Crystal  Case  Functional  Remark  Result
uncovered Pt(111) substrate  one impact of a neutral 6.8 eV Xe atom, 45° off-normal incidence, aimed along a line 0.89 Å from one top-layer Pt atom and 1.11 Å from another, substrate temperature 0 K, depths relative to the highest substrate atom, negative above it  r2SCAN molecular dynamics  one trajectory, not a mean  depth of the projectile (at 1.3 fs) -4.34 Å; depth of the projectile (at 24 fs) -3.83 Å; depth of the projectile (at 44.4 fs) -3.37 Å; depth of the projectile (at 64.8 fs) -2.91 Å; depth of the projectile (at 85.6 fs) -2.45 Å; depth of the projectile (at 107.9 fs) -2.04 Å
uncovered W(100) substrate  one impact of a neutral 8 eV He atom, incidence along the surface normal, impact parameter 0.42 Å with respect to first-layer W and 1.76 Å with respect to W at 1.5 Å depth, surface temperature 0 K, depth counted downward from the top host atom  r2SCAN molecular dynamics  one trajectory, not a mean  depth of the projectile (at 0.7 fs) -3.47 Å; depth of the projectile (at 4 fs) -2.82 Å; depth of the projectile (at 7.3 fs) -2.17 Å; depth of the projectile (at 10.7 fs) -1.52 Å; depth of the projectile (at 13.7 fs) -1.15 Å; depth of the projectile (at 16.4 fs) -1.29 Å
Br-terminated Si(100)-(2×1) (one Br per dimer atom)  one impact of a neutral 15 eV Ar atom, incident along the normal, aimed at a point 0.1 Å from the middle of the widest gap between the top atoms, on a line that passes 1.90 Å from Si 1.2 Å below the top and 0.15 Å from Si 2.5 Å below the top, slab at 0 K, depths below the host's highest atom, negative above it  r2SCAN molecular dynamics  one trajectory, not a mean  depth of the projectile (at 49 fs) -1.15 Å; depth of the projectile (at 57.1 fs) -0.50 Å; depth of the projectile (at 76.8 fs) 0.76 Å; depth of the projectile (at 121.8 fs) 1.09 Å; depth of the projectile (at 289.8 fs) 0.06 Å; depth of the projectile (at 493.5 fs) -2.09 Å
fluorinated monoclinic HfO2(-111) surface with 18.3 F atoms per nm²  one impact of a neutral 25 eV H atom, projectile launched perpendicular to the surface, aimed to miss fluorine at height 1.0 Å by 1.14 Å and hafnium at depth 0.5 Å by 1.30 Å, 0 K substrate, negative depths lie above the highest host atom  r2SCAN molecular dynamics  the slab is thin for this impact; one trajectory, not a mean  depth of the projectile (at 5.7 fs) 0.23 Å; depth of the projectile (at 6.7 fs) 0.84 Å; depth of the projectile (at 14.8 fs) 4.89 Å; depth of the projectile (at 25.5 fs) 5.24 Å; depth of the projectile (at 30.4 fs) 4.99 Å; depth of the projectile (at 34.3 fs) 6.68 Å